Simulation summary

formula  symmetry  system  functional  remark  result
K₂WCl₄Br₂  I4/m  Mo-on-W substitution, site fraction 1/4  r2SCAN  doubtful: the cells may be in different spin or electronic states, so their differences needn't come from the stated change  density of states within about 0.4 eV of the Fermi energy 0.305 states/eV per atom
Mo2STeSe2  Pm  -  LDA  -  density of states within about 0.4 eV of the Fermi energy 0.358 states/eV per atom
Bi₄As₃  R3̄m  -  r2SCAN+SOC  doubtful  density of states within about 0.4 eV of the Fermi energy 0.502 states/eV per atom
TaMn₂Si  Fm3̄m  -  HISS  -  density of states within about 0.4 eV of the Fermi energy 0.455 states/eV per atom; near-E_F spin polarization -99.97 %; maximum site-projected spin moment 0.832 Bohr magnetons
Ca₃Pt₂Rh₂Ge₄  C2/m  In-on-Ge substitution (3-fold site), site fraction 1/12  r2SCAN+SOC  -  density of states within about 0.4 eV of the Fermi energy 0.387 states/eV per atom
Zr₂NiSi₃  Fmmm  -  r2SCAN  -  density of states within about 0.4 eV of the Fermi energy 0.260 states/eV per atom
TiTaCo₂Al₄  Pmm2  -  HSE06  -  density of states within about 0.4 eV of the Fermi energy 0.265 states/eV per atom
Zr5TiN6  P-3m1  Hf substituting for Ti, 1 in 4  r2SCAN+SOC  -  density of states within about 0.4 eV of the Fermi energy 0.330 states/eV per atom
V₆Cr₂Mo₃In  Immm  -  r2SCAN+rVV10  -  density of states within about 0.4 eV of the Fermi energy 0.768 states/eV per atom; mixing energy relative to V₆Cr₅In and V₆Mo₅In in the Immm structure 6.127 meV/atom
AuAg₄In₇  Amm2  neutral Au self-interstitial, 24-atom host supercell  r2SCAN  -  density of states within about 0.4 eV of the Fermi energy 0.340 states/eV per atom
Sn₄BiTe₅  R3̄m  neutral Sn vacancy (site 1 of 2), 30-atom host supercell  r2SCAN  -  density of states within about 0.4 eV of the Fermi energy 0.289 states/eV per atom
TaIrSi  Pnma  Ag substituting for Ir, 25% Ag  HSE06  -  density of states within about 0.4 eV of the Fermi energy 0.331 states/eV per atom
WPt2  Immm  Sb substituting for W, 1 in 9  PBEsol  -  density of states within about 0.4 eV of the Fermi energy 0.509 states/eV per atom
Sn₄C₂PSe  Amm2  -  HSE06  -  density of states within about 0.4 eV of the Fermi energy 0.161 states/eV per atom
ScHfAg₄  P4/mmm  -  HSE06  -  density of states within about 0.4 eV of the Fermi energy 0.294 states/eV per atom
CaCu₃O₄  Pm3̄n  neutral Ca vacancy, 32-atom host supercell  optPBE-vdW  -  density of states within about 0.4 eV of the Fermi energy 0.422 states/eV per atom
HfTi₃N₄  I4/mmm  -  r2SCAN  -  density of states within about 0.4 eV of the Fermi energy 0.427 states/eV per atom
Sn₆Ge₅Si  P3m1  Ga-on-Ge substitution (site 2 of 5), site fraction 1/15  HSE06  -  density of states within about 0.4 eV of the Fermi energy 0.076 states/eV per atom
Sc2Pd5Au5  C2/m  Cd substituting for Au (next to 4 Au, 6 Pd and 2 Sc), 1 in 15  PBEsol  -  density of states within about 0.4 eV of the Fermi energy 0.322 states/eV per atom
ZrTa₄  I4/m  Sc-on-Ta substitution, site fraction 1/20  r2SCAN  -  density of states within about 0.4 eV of the Fermi energy 1.279 states/eV per atom
Sn₄S₅SeTe₂  Pm  Sb-on-S substitution (site 3 of 5), site fraction 1/10  HSE06+D3(BJ)  -  density of states within about 0.4 eV of the Fermi energy 0.161 states/eV per atom
SnSi₆C₂Ge₅  P1  P-on-Ge substitution (site 1 of 5), site fraction 1/10  PBEsol  -  density of states within about 0.4 eV of the Fermi energy 0.167 states/eV per atom
YMnCrSi₂  I4̄m2  Ti-on-Mn substitution, site fraction 1/5  HSE06  -  density of states within about 0.4 eV of the Fermi energy 0.246 states/eV per atom; near-E_F spin polarization -25.45 %; M_tot per cell 1.132 Bohr magnetons; maximum site-projected spin moment 4.043 Bohr magnetons
Ir2RhPt  P4/mmm  neutral Pt-on-Ir antisite, 32-atom cell  r2SCAN  -  density of states within about 0.4 eV of the Fermi energy 1.261 states/eV per atom